initially bare Ge(100), with buckled dimers (p(2×2)), then modified (added Cl: 9.4 per nm²), recoil ejection of GeCl3 from the surface, kick along the outward normal to the group GeCl3 as a whole, which has 1 Ge-Ge bond to the surface and whose Ge lies 1.39 Å below the highest atom, 1.28 nm² cell at 0 K by DFT (r2SCAN) => length of its Ge-Ge bond to the surface (before the kick) 2.47 Å, mean Ge–Cl bond distance within the group prior to the kick 2.14 angstrom, total QTAIM charge of the group prior to recoil -0.11 e
HfZrO4 in Pc, C on O's site next to Ta on Hf's site, polar orthorhombic phase, Hf and Zr in alternate (001) planes, charge 0, spin 1/2, on the O site with 2 Hf and 1 Zr at a mean 2.11 Å, about C1 symmetry, nucleus: O with 2 Zr at 2.03 to 2.15 Å and 1 Hf at 2.12 Å, 2.91 Å from the atom with the most spin by r2SCAN on HSE06 geometries (remark: this charge is never the stable one; in a test radical the isotropic part was over 25% off the all-electron value) => ¹⁷O isotropic hyperfine coupling constant -10.1 MHz, axial component of the ¹⁷O hyperfine tensor, (A∥ − A_iso)/2 -3.36 MHz
near-interfacial O_i defect in an a-Al₂O₃/a-In₃GaZn₂O₈ stack, 6.2 Å inside amorphous In₃GaZn₂O₈ from interface 2, 1×In + 2×O bonding in charge state +2, 2×In + 1×Zn in charge state -2 by TASK (remark: one site in one model; the defect moves or rebonds away from this site; its depth differs with its charge; the same calculation in HSE06 missed its lab check) => disproportionation energy U_eff for 2 D^q → D^(q+1) + D^(q−1), q = 0 0.69 eV
amorphous In-Ga-Zn oxide (In:Ga:Zn = 4:2:3), O atom (bonded to 1 In and 3 Zn; 2.96 Å from the defect) at an O vacancy holding two H (charge 0; as two H on metals; the missing O was bonded to 1 In, 1 Ga and 2 Zn; nearest metals Ga at 1.6 Å, Zn at 1.9 Å, In at 2.5 Å, Zn at 2.7 Å and Zn at 3.4 Å) by LAK on r2SCAN geometries (remark: such values missed their lab check; a learned potential made the glass) => ¹⁷O quadrupole coupling C_Q (eQV_zz/h) 1.73 MHz
single-layer AgAlP₂Se₆ with the CuInP₂S₆ structure, P up, relaxed from a polar starting geometry by DFT (LDA) (remark: not checked against measurements; it has no polar well) => calculated energy band gap 1.47 eV
AlSb in F-43m, recoiling Al atom, bonded to 4 Sb, 144-atom cell at 0 K, kicked along [-1 0.15 0.55], 46° from pointing at a bonded neighbour, on a line that passes 1.2 Å from the Sb atom 5.0 Å ahead, one trajectory after a recoil of 20.6 eV by r2SCAN molecular dynamics => PKA displacement at t = 3.72 fs 0.45 angstrom, PKA displacement at t = 5.62 fs 0.67 angstrom, PKA displacement at t = 7.56 fs 0.90 angstrom, PKA displacement at t = 10.59 fs 1.23 angstrom, PKA displacement at t = 15.88 fs 1.78 angstrom, PKA displacement at t = 24.41 fs 2.65 angstrom
θ-Al₂O₃ in C2/m, silicon–gallium complex (SiAl–GaAl), lowest-energy configuration for each charge state by DFT (r2SCAN) (remark: not checked against measurements) => (+/-) transition level above the valence band 4.94 eV, d(E_T − E_V)/dp, +1/-1 level 19 meV/GPa, shift per unit pressure of the (+1/-1) trap depth measured from the conduction band edge, E_C − E_T 26 meV/GPa
amorphous Ga₂O₃, O atom (neighbours Ga at 1.86 Å (which has 4 O), Ga at 1.88 Å (4 O), Ga at 1.92 Å (2 O); 2.72 Å from the defect) at an O vacancy with one H 2.1 Å away (charge 0; as H on metal; the missing O was bonded to 2 Ga; the metals nearest to the vacant site are Ga at 1.2 Å, Ga at 2.2 Å, Ga at 3.2 Å, Ga at 3.5 Å and Ga at 3.5 Å) by HSE06 on r2SCAN geometries (remark: not checked against measurements; a learned potential made the glass; this form is never the stable one in HSE06) => one-third of the trace of the ¹⁷O hyperfine tensor -50.5 MHz, ¹⁷O hyperfine coupling A_xx (smallest-magnitude principal value) -45.5 MHz, principal value of A(¹⁷O) with the second-largest magnitude -45.7 MHz, ¹⁷O hyperfine coupling A_zz (largest-magnitude principal value) -60.4 MHz
surface reaction Si₃H₈* → SiH₃SiHSiH₃* + H* on the (111) face of NiSi with mixed Ni–Si termination and 1.9 preadsorbed OCH(CH3)CH2N(CH3)2 per nm², 1.54 nm² cell, dmap: 1-dimethylamino-2-propoxide by r2SCAN+rVV10//rev-vdW-DF2 (remark: the same calculation in rev-vdW-DF2 missed its lab check on clean surfaces' barriers; the layer has a lower arrangement that the search missed; any barrier to entering the layer is left out) => apparent activation barrier, referenced to the gas-phase reactant -0.31 eV
Ir(100): O₂* → 2 O* by RPBE//rev-vdW-DF2 (remark: it probably has a faster way to split) => intrinsic activation energy of the surface step, from the adsorbed reactant 0.08 eV, apparent activation barrier, referenced to the gas-phase reactant -1.24 eV
reaction Rh(EtCp)(cod)* → Rh(cyclo[CCH2CH2CHCHCH2CH2CH])(EtCp)* + H* on Rh(211) precovered with 11.2 H per nm², 1.78 nm² cell, cod: 1,5-cyclooctadiene by RPBE//rev-vdW-DF2 (remark: an adsorbate's ring lies on the surface, and has nearly left its metal; the barrier may be too high, as the path starts above the reactants' lowest state; the reactant is unbound in this method, so this means little) => intrinsic activation energy of the surface step, from the adsorbed reactant 1.25 eV
(101) surface of α-cristobalite SiO₂ with 4.9 Q³ silanols/nm², band of the antisymmetric C-H stretch of CH3 bonded to Si (6 modes per cell) at the reacting site before the step O-SiMe3* + AlMe3 → O-AlMe2* + SiMe4 (earlier: SiMe3(NMe2) binds at O-H and loses NMe2 as HNMe2), cell area 1.6 nm² by r2SCAN+rVV10 (remark: such values missed their lab check in r2SCAN+rVV10) => intensity-weighted band center in the harmonic approximation 3094 cm-1, anharmonic frequency (Morse estimate) 2968 cm-1, harmonic band position after H → D exchange 2288 cm-1
acac dissociation from adsorbed AlH₂(acac) on Al-terminated Ni₂Al₃(101̄1), acac: acetylacetonate by harmonic transition-state theory on r2SCAN+rVV10//rev-vdW-DF2 (remark: the same calculation in rev-vdW-DF2 missed its lab check on barriers; the saddle has no imaginary mode on a rigid slab; the barrier may be far too high, as the path may not begin at the reactant's lowest pose) => base-10 logarithm of the per-site reverse rate constant in s⁻¹ at 300 °C and unit coverages 7.6, common logarithm of the reaction probability per molecule striking the surface from the gas at 300 °C 0.0
Ti in P6₃/mmc, migration of the lithium interstitial by PBEsol on r2SCAN geometries (remark: not checked against measurements; a lower path may be missing; activation energies built on it missed their lab check) => E_m along [001] 0.23 eV, upper bound on the migration barrier for three-dimensional diffusion 0.38 eV
Si₂H₆* → SiH₃SiH₂* + H* on Mo(110) precovered with 7.1 F/nm², surface cell area 1.12 nm² by rev-vdW-DF2 (remark: this method missed its lab check on clean surfaces' barriers; the layer rearranges into a higher form than its reference, and a lower one may exist) => apparent activation barrier, referenced to the gas-phase reactant -3.39 eV
In-Zn-O in the amorphous phase (In:Zn at. ratio 5:1), O atom (bonded to 3 In; to 4 In without the defect; 3.40 Å from the defect) at interstitial H (charge -1; as a hydroxyl; nearest metals In at 2.5 Å, In at 2.5 Å, In at 2.6 Å, In at 2.9 Å and In at 2.9 Å) by HSE06 on r2SCAN geometries (remark: such values missed their lab check; a learned potential made the glass; the structure isn't a minimum in HSE06; it may ionize in a larger cell; metals trap two of the electrons, and in HSE06 such forms are almost never as stable as charge +1; includes a lasting rearrangement of the glass) => ¹⁷O quadrupole coupling C_Q (eQV_zz/h) 4.49 MHz
clean Cu(111), C atom (bonded to 3 H and N; one of 2 alike) of intact adsorbed SiH3(NMe2), surface concentration Γ = 1.14 nm⁻² by r2SCAN+rVV10 => shortest C–H bond length 1.09 angstrom, maximum C–H bond length 1.10 angstrom, C–N bond length 1.47 angstrom, height h above the top non-H atom of the adsorbate-free slab 3.0 angstrom
gas-phase dissociative electron attachment e⁻ + IrCp(CO)(thf) → Ir(CO)(thf)⁻ + Cp, thf: tetrahydrofuran by PBE0-D3(BJ)//ωB97X-D3(BJ) (remark: not checked against measurements) => thermodynamic threshold (T = 0 K) 2.29 eV
In-Zn-O in the amorphous phase (In:Zn at. ratio 1:3), O atom (bonded to 1 In and 3 Zn; 3.82 Å from the defect) at interstitial H (charge -1; as a hydroxyl; nearest metals Zn at 2.4 Å, Zn at 2.4 Å, Zn at 2.7 Å, Zn at 2.8 Å and Zn at 2.9 Å) by DFT (r2SCAN) (remark: not checked against measurements; a learned potential made the glass; it may ionize in a larger cell; metals trap two of the electrons, and in HSE06 such forms are almost never as stable as charge +1; includes a lasting rearrangement of the glass; without the cell's charged background, about 0.2 eV higher per unit of positive charge; with the core hole its sign may differ) => initial-state O 1s core-level binding energy shift relative to the O average in the defect-free film 0.08 eV, defect-induced initial-state shift in the O 1s binding energy of the same atom -0.17 eV
forward step Al(N(CH₃)₂)* → Al* + N(CH₃)₂* on the mixed Al/Ru-terminated RuAl(110) surface by rev-vdW-DF2 (remark: this method puts whole depositions too far uphill) => reaction energy relative to isolated adsorbed species, without coadsorbate interactions 0.35 eV
one chlorine atom introduced into the amorphous Ta₄N₅ structure, in one cell, at the most stable site, with nearby atoms Ta 2.48, Ta 2.54, Ta 2.59, Ta 2.64, Ta 2.67, N 2.76, N 2.81 Å away, without zero-point energy by DFT (r2SCAN) (remark: not checked against measurements; a most stable site has a host atom moved to another place, and a lower one may have been missed; a learned potential made the glass) => solution energy per atom at the most stable site relative to Cl₂ gas -0.66 eV
In–O bond cleavage in InF₂(H₂O)-OIn(OH)₂(H₂O) (a cluster model of In₂O₃) by HF₂⁻ in aqueous solution, 3 additional explicit water molecules, 1 M etchant, pathway in which the metal first binds the incoming group by ωB97M-V/SMD//B3LYP-D4 (remark: this method missed its lab check; includes the metal's uptake of water; the metal may hold too few waters; forms with a further bridge, which can be much lower, were left out) => Gibbs free energy of the fourth transition state (In-O bond cleavage) relative to the separated reactants at 25 °C -57.8 kJ mol⁻¹, Gibbs free energy of the product complex relative to the separated reactants at 25 °C -76.5 kJ mol⁻¹
Ge(C₂H₄NO₂)₂(OH)₄²⁻ ion in water solution, octahedral, singlet, ligand bound by 2 amine N; ligand, in any protonation state: glycinate by B3LYP-D4/C-PCM with no outer waters => max. harmonic vib. freq. 3818 cm-1
H-terminated Si(110) with one H per top-layer Si atom, etch step (*Si)(*SiH)2SiI + I(g) → (*SiH)2SiI2 + *Si• (I• breaking the Si-Si back bond), 1.25 nm² surface cell by HSE06-D3(BJ)//r2SCAN+rVV10 with a CCSD(T) cluster correction (remark: this method missed its lab check on barriers; semilocal DFT tends to lower or remove radicals' barriers; without the halogen atom's spin-orbit coupling) => ΔE_TS (relative to the separated reactants) 0.46 eV
(100)-oriented Si₀.₅Ge₀.₅ in the 2×1 dimer reconstruction with one chemisorbed Cl at every dimer atom, Si atom (in H8NSi3; bonded to 3 H and N; one of 2 alike) of reacted trisilylamine (split into ClH8NSi3 (with Cl from the slab, with no bond to the surface) and H (on Ge)), surface concentration Γ = 0.82 nm⁻² by HSE06 ΔSCF on r2SCAN+rVV10 geometries (remark: its lab check passed, but had no case like this; one random arrangement of the alloy; other products may be lower) => Si 2p3/2 BE (vs. E_vac of the adsorbate-free surface, one-point calibration to experiment) 106.30 eV, Si 2p3/2 core-level shift with respect to the substrate line 0.87 eV
ScCp2Cl adsorbed on Al/Sc-terminated Al3Sc(111) precovered with 10.3 Sc per nm², surface cell area 2.03 nm² by rev-vdW-DF2 (remark: the program warned about an electronic state; an adsorbed state may be short-lived; it may split as it lands) => total net Bader charge summed over the adsorbate atoms -2.43 e, adsorbate-induced work function change -0.30 eV, top harmonic vibrational frequency of the adsorbed species 3141 cm-1
clean W(110), Cl atom (bonded to 3 W of the surface; one of 3 alike) of reacted NbCl5 (split into Cl2Nb (on W) and 3 × Cl (on W)), surface concentration Γ = 0.88 nm⁻² by PBEsol ΔSCF on r2SCAN+rVV10 geometries (remark: its lab check passed, but had no case like this; other products may be lower) => binding energy of the Cl 2p3/2 photoemission line (zero at the Fermi level, calibrated using one measured line) 199.54 eV
ZnTe (F-43m) with Cl on 1.56% of the Te sites (2.8×10²⁰ cm⁻³), periodic array of neutral dopants, at the undoped r2SCAN+rVV10 lattice, no spin-orbit coupling by LAK on r2SCAN geometries (remark: not checked against measurements) => ε_F − ε_c for rigid undoped-host bands at matched electron concentration 0.395 eV, rigid-band density of states at the Fermi level of the undoped host at the same electron concentration 2.6e+21 per eV per cm³
an extra Au atom in amorphous SiO2, Fermi level at mid-gap by DD-PBE0 on r2SCAN geometries (remark: not checked against measurements; a learned potential made the glass) => most stable charge state 1 e
the gas-phase dissociative electron attachment e⁻ + CoEt(CO)4 → Co(CO)4⁻ + C2H5 by ωB97M-V//ωB97X-D3(BJ) (remark: not checked against measurements; far from the other functionals; the double hybrid and the other functionals disagree) => thermodynamic threshold (T = 0 K) -0.81 eV
Ga-Zn-O in the amorphous phase (Ga:Zn at. ratio 1:5), O atom (bonded to 4 Zn; 3.78 Å from the defect) at interstitial H (charge +1; as a hydroxyl; nearest metals Zn at 2.4 Å, Zn at 2.4 Å, Zn at 2.5 Å, Zn at 2.5 Å and Zn at 2.7 Å) by HSE06 on r2SCAN geometries (remark: such values missed their lab check; a learned potential made the glass; the sign means little, as η is near 1) => ¹⁷O quadrupole coupling C_Q (eQV_zz/h) 2.35 MHz
initially bare 4H-SiC(11-20), after adsorbing 18.6 F per nm², 1.07 nm² cell by RPBE//r2SCAN+rVV10 (remark: a rebuilt layer, which a real surface needn't reach; r2SCAN+rVV10 missed its lab check on level shifts) => vacuum level shift relative to the unmodified surface, referenced to the electrostatic potential deep in the slab 1.54 eV